First-principles data

Ba$_8$Pd$_3$P [R$\bar{3}$m], neutral P-on-Pd antisite, 24-atom simulation cell, with respect to the elemental phases; r²SCAN; defect formation enthalpy ΔH$_f$: -1.70 eV
Mg$_{14}$CuAl [P$\bar{6}$m2], neutral Al self-interstitial, 48-atom simulation cell, with respect to the elemental phases; MS0 (remark: doubtful: it includes the strain energy of another functional's geometry); defect formation enthalpy ΔH$_f$: 0.44 eV
Ga8P2As3Sb3 [Pm], neutral Ga vacancy (site 4 of 8), 32-atom cell, from the pure elements; r2SCAN+SOC (remark: doubtful: it includes the strain energy of another functional's geometry); defect formation enthalpy ΔH$_f$: 2.88 eV
Ti3Ru2Cu [P4/mmm], neutral Ti-on-Cu antisite, 24-atom cell, from the pure elements; r²SCAN; defect formation enthalpy ΔH$_f$: 0.79 eV
In$_2$AlP$_2$As [Cm], neutral O interstitial, 36-atom simulation cell, with respect to the elemental phases; PBEsol; defect formation enthalpy ΔH$_f$: -2.26 eV
Ca$_3$Pt$_3$Cu [Cmcm], neutral C interstitial, 42-atom simulation cell, with respect to the elemental phases; GAM (remark: doubtful: it includes the strain energy of another functional's geometry); defect formation enthalpy ΔH$_f$: 2.48 eV
CsSc$_3$Cu$_2$Te$_6$ [C2/m], neutral vacancy on the Te sublattice (next to 4 Sc), 36-atom simulation cell, with respect to the elemental phases; r²SCAN (remark: doubtful); defect formation enthalpy ΔH$_f$: 3.62 eV
HgZn$_5$S$_3$Se$_3$ [Pm], neutral Hg-on-S antisite (next to 4 Zn), 24-atom simulation cell, with respect to the elemental phases; PBEsol; defect formation enthalpy ΔH$_f$: 3.85 eV
hcp Cd [P63/mmc], neutral C interstitial, 36-atom cell, from the pure elements; PBEsol (remark: doubtful: it relaxed to a cell whose proportions differ from the given one's by over 8%); defect formation enthalpy ΔH$_f$: 3.59 eV
LaIr$_2$Al$_3$ [Cmcm], neutral Al-on-La antisite, 24-atom simulation cell, with respect to the elemental phases; PBEsol; defect formation enthalpy ΔH$_f$: 2.34 eV
Ta$_3$Mo [Fm$\bar{3}$m], neutral vacancy on the Ta sublattice (next to 8 Ta), 32-atom supercell, Ta-rich conditions; TPSS (remark: doubtful: it includes the strain energy of another functional's geometry); defect formation enthalpy ΔH$_f$: 2.95 eV
Sr$_2$Au$_6$Zn$_3$ [R$\bar{3}$c], neutral vacancy on the Sr sublattice, 44-atom simulation cell, with respect to the elemental phases; r²SCAN; defect formation enthalpy ΔH$_f$: 3.42 eV
KVS$_2$O$_8$ [R$\bar{3}$], neutral vanadium self-interstitial, 36-atom simulation cell, with respect to the elemental phases; HSE06 (remark: doubtful: it includes the strain energy of another functional's geometry); defect formation enthalpy ΔH$_f$: 0.19 eV
double perovskite Sr$_2$GdRuO$_6$, neutral Gd-on-Ru antisite, 40-atom simulation cell, with respect to the elemental phases; r²SCAN (remark: not the ground state; doubtful: it includes the strain energy of another functional's geometry); defect formation enthalpy ΔH$_f$: -1.98 eV
Cd$_4$HgZn$_3$Se$_8$ [Cm], neutral vacancy on the Se sublattice (site 5 of 8), 32-atom simulation cell, with respect to the elemental phases; MACE-MPA-0 (machine-learned potential); defect formation enthalpy ΔH$_f$: 2.97 eV
Co$_7$Ni$_5$ [Pmm2], neutral vacancy on the Co sublattice (site 1 of 5), 36-atom supercell, Ni-rich conditions; MACE-MPA-0 (machine-learned potential); defect formation enthalpy ΔH$_f$: 1.67 eV
Zr$_2$Ti$_2$VN$_5$ [R$\bar{3}$m], neutral vacancy on the Ti sublattice, 40-atom simulation cell, with respect to the elemental phases; SG4 (remark: doubtful: it includes the strain energy of another functional's geometry); defect formation enthalpy ΔH$_f$: 3.83 eV
Sr$_2$PdAg$_3$Sb$_4$ [P$\bar{4}$m2], neutral vacancy on the Pd sublattice, 40-atom simulation cell, with respect to the elemental phases; r²SCAN; defect formation enthalpy ΔH$_f$: 0.99 eV
Al$_4$Ta$_2$C$_5$ [C2/m], neutral vacancy on the Al sublattice (4-fold site), 33-atom simulation cell, with respect to the elemental phases; r2SCAN+SOC (remark: doubtful: it includes the strain energy of another functional's geometry); defect formation enthalpy ΔH$_f$: 4.57 eV
InGa7P7As [Cm], neutral P-on-Ga antisite (site 3 of 4), 32-atom cell, from the pure elements; r²SCAN; defect formation enthalpy ΔH$_f$: 3.03 eV
BaSrMg$_4$ [F$\bar{4}$3m], neutral Ba self-interstitial, 24-atom simulation cell, with respect to the elemental phases; HSE06 (remark: doubtful: it includes the strain energy of another functional's geometry); defect formation enthalpy ΔH$_f$: 2.42 eV
TiIrAl$_3$ [Pm$\bar{3}$m], neutral vacancy on the Ti sublattice, 30-atom simulation cell, with respect to the elemental phases; r²SCAN; defect formation enthalpy ΔH$_f$: -0.24 eV
RuAgSn$_4$ [Fmmm], neutral Ru self-interstitial, 24-atom simulation cell, with respect to the elemental phases; HSE06 (remark: doubtful: it includes the strain energy of another functional's geometry); defect formation enthalpy ΔH$_f$: 0.23 eV
La2Ru5Si4 [Fmmm], neutral H interstitial, 33-atom cell, from the pure elements; r2SCAN+SOC (remark: doubtful: it includes the strain energy of another functional's geometry); defect formation enthalpy ΔH$_f$: -0.49 eV